First-principles data

When CuNiCrS4 (space group I222) is calculated with r²SCAN+rVV10, the mass density is 3.830 g cm⁻³, the mean NN distance is 2.149 angstrom, the a-axis lattice constant is 5.152 angstrom, the b is 5.219 angstrom, the c-axis lattice parameter is 9.755 angstrom and the mean interatomic distance between copper and its 4 nearest neighbouring atoms is 2.262 angstrom.
When MnPd5 (space group P4/mmm) is calculated with DFT (r2SCAN) (remark: not the ground state), the mass density is 10.87 g cm⁻³, the mean NN distance is 2.713 angstrom, the a-axis lattice constant is 2.814 angstrom, the c-axis lattice parameter is 11.32 angstrom and the mean bond length between the Pd site and its 12 nearest neighbours is 2.776 angstrom.